According to DFT-PBEsol, orthorhombic cobalt phosphoselenide (space group Pmn2₁) (remark: without LO-TO splitting) has a highest zone-center phonon frequency of 420 cm⁻¹.
According to DFT-r2SCAN, tetragonal Cr₂Pd (space group P4/nmm) (at 2 GPa) has a density of states within about 0.2 eV of the Fermi level of 0.899 states/eV per atom.